formula  space group  system  method  mean Fermi velocity vF [×10⁵ m/s]
In₅RhLa  #123  r2SCAN structure  DFT (r2SCAN)  8.46
Ru₃ScC  #221  r2SCAN structure  LAK  5.33
CoW₃B₃  #63  r2SCAN structure, axes a < b < c  hybrid DFT (HSE06)  4.56
ScRh3Si7  R-3c  r2SCAN structure  r2SCAN+SOC  3.94